Calculated properties

Compound & Space group & System & Method & Result \\
\hline
spinel ZnCr$_2$Se$_4$ & - & - & r2SCAN & effective density of valence states at 300 K 1.8e+20 per cm³; distance to the next valence band of its spin 0.00 eV; distance to the valence top of the other spin 0.09 eV \\
monoclinic La$_3$Te$_2$S & C2/m, No. 12 & - & r2SCAN+rVV10 & mean interband ε2 from 800 to 2500 nm 24 \\
Ba4Cu3O6Se & Im-3m & - & r2SCAN & mean Bader basin volume (Ba) 23.3 Å³; mean Bader basin volume (Cu) 12.0 Å³; mean Bader basin volume (O) 12.5 Å³; mean Bader basin volume (Se) 36.8 Å³ \\
HfZrFeIr & F-43m & - & r2SCAN & sizes of spin moments (with spin-orbit coupling, Hf) 0.23 μB; sizes of spin moments (with spin-orbit coupling, Zr) 0.25 μB; sizes of spin moments (with spin-orbit coupling, Fe) 1.88 μB; sizes of spin moments (with spin-orbit coupling, Ir) 0.17 μB; net spin moment (with spin-orbit coupling) 1.06 μB per formula unit \\
orthorhombic CsAgAlF$_6$ & Pnma, No. 62 & - & HSE06 & sizes of the largest moments within atomic spheres (Ag) 0.62 μB \\
tetragonal Li$_4$Ir$_2$ZnGe & P$\bar{4}$m2, No. 115 & - & r2SCAN & nearest neighbours (Ir–Ge) 2.52 Å; nearest neighbours (Li–Ir) 2.52 Å; nearest neighbours (Li–Li) 2.55 Å; nearest neighbours (Li–Zn) 2.55 Å \\
rhombohedral Rb$_2$SiTe$_3$O$_{12}$ & R$\bar{3}$m, No. 166 & - & r2SCAN & distance to the next valence band 0.22 eV \\
hexagonal BaNi$_3$Cu$_2$ & P6/mmm, No. 191 & - & r2SCAN & resistivity times mean free path along worst axis 22.3 ×10⁻¹⁶ Ω m²; spin polarisation of current 19 % \\
orthorhombic Gd$_2$WO$_6$ & P2$_1$2$_1$2$_1$, No. 19 & - & r2SCAN & bulk modulus 142 GPa \\
cubic Ra$_2$CrPuO$_6$ & Fm$\bar{3}$m, No. 225 & - & r2SCAN+U & sizes of spin moments (with spin-orbit coupling, Cr) 2.48 μB; sizes of spin moments (with spin-orbit coupling, Pu) 2.48 μB; net spin moment (with spin-orbit coupling) 0.18 μB per formula unit \\
Y2ZrIr3 & P63/mmc & 193Ir Mössbauer spectrum & r2SCAN & isomer shift against Ir metal (Ir) 1.16 mm/s \\
monoclinic NaCe$_4$N$_5$ & C2/m, No. 12 & - & r2SCAN & mean Bader basin volume (Na) 9.1 Å³; mean Bader basin volume (Ce) 17.8 Å³; mean Bader basin volume (N) 16.2 Å³ \\
CaRh4P2 & P42/mnm & - & r2SCAN & field gradient Vzz (P) 1.36 ×10²¹ V/m²; field gradient's asymmetry (P) 0.65 \\
Rh2IrPt & R-3m & - & r2SCAN & nearest neighbours (Rh–Ir) 2.67 Å; nearest neighbours (Pt–Pt) 2.72 Å \\
rhombohedral K$_2$GaAsI$_6$ & R3, No. 146 & - & r2SCAN+rVV10 & formation energy -0.80 eV/atom \\
monoclinic NaNi(CO$_3$)(SO$_4$) & P2$_1$, No. 4 & - & r2SCAN+U & mean spins with what they induce (Ni) 1 μB \\
rhombohedral Sc$_4$Pt$_2$CuZn & R$\bar{3}$m, No. 166 & - & r2SCAN & states at the Fermi level 0.55 per eV per atom \\
orthorhombic GdNiGe$_2$ & Cmcm, No. 63 & - & r2SCAN & mean Bader basin volume (Gd) 17.7 Å³; mean Bader basin volume (Ni) 14.2 Å³; mean Bader basin volume (Ge) 19.7 Å³ \\
orthorhombic Mg$_5$Ge$_2$Bi$_2$ & Cmce, No. 64 & - & r2SCAN & mean Bader basin volume (Mg) 7.4 Å³; mean Bader basin volume (Ge) 38.1 Å³; mean Bader basin volume (Bi) 46.2 Å³ \\
monoclinic CsRb$_3$Ag$_2$Sb$_2$ & Pm, No. 6 & - & r2SCAN+rVV10 & energy above hull 5 meV/atom; cohesive energy 2.37 eV/atom; density 4.65 g/cm³; formation energy with spin-orbit coupling -0.473 eV/atom \\
CsNaGa2Cl8 & R-3 & - & r2SCAN+rVV10 & volume 27.5 Å³/atom \\
orthorhombic CaPdGa$_4$ & Cmcm, No. 63 & - & r2SCAN & theoretical band gap 0.00 eV \\
triclinic Cu$_2$PdO$_4$ & P$\bar{1}$, No. 2 & - & r2SCAN & elastic constant (C44) 87.9 GPa; elastic constant (C55) 46.1 GPa; elastic constant (C66) 68.8 GPa; elastic constant (C14) -1.8 GPa; elastic constant (C15) 3.3 GPa; elastic constant (C16) -2.2 GPa \\
Zr2CoCu & Fm-3m & - & r2SCAN & interband ε2 (3 eV) 13; interband ε2 (5 eV) 9.9 \\
Sc4P3S & Pm-3m & - & r2SCAN & interband ε2 (3 eV) 9.4; interband ε2 (5 eV) 8.9 \\
ZrCrAs & P-62m & - & r2SCAN & mean spins with what they induce (Cr) 2.5 μB \\
trigonal HgCd$_4$Se$_5$ & P3m1, No. 156 & - & r2SCAN+rVV10 & bulk over shear modulus 3.95; longitudinal sound speed 3.44 km/s; transverse sound speed 1.50 km/s; mean sound speed 1.69 km/s; Debye temperature 165 K; minimum lattice thermal conductivity 0.38 W/(m K) \\
rhombohedral BaSi(PO$_4$)$_2$ & R$\bar{3}$m, No. 166 & - & r2SCAN shifted to the HSE06 gap & refractive index at long wavelengths 1.62; electronic permittivity 2.64; refractive index at 589 nm 1.63; birefringence at long wavelengths 0.019; birefringence at 589 nm 0.020; Abbe number 80 \\
tetragonal Ti$_4$WRu$_5$ & P4/mmm, No. 123 & - & r2SCAN & bulk modulus 249 GPa \\
orthorhombic Y$_6$Mg$_5$In & Cmmm, No. 65 & - & r2SCAN & field gradient Vzz (In) -1.12 ×10²¹ V/m²; field gradient's asymmetry (In) 0.33; quadrupole coupling size (In) 20.8 MHz; highest NQR line (In) 3.44 MHz \\
cubic Rb$_2$NaMoF$_6$ & Fm$\bar{3}$m, No. 225 & - & r2SCAN+U & other spins edge below the valence band top 3.12 eV; other spins edge above the conduction band bottom 0.25 eV \\
monoclinic KTl$_2$NpBr$_6$ & P2$_1$/c, No. 14 & - & r2SCAN+U & mean Bader charge (K) 0.85 e; mean Bader charge (Tl) 0.72 e; mean Bader charge (Np) 2.00 e; mean Bader charge (Br) -0.71 e \\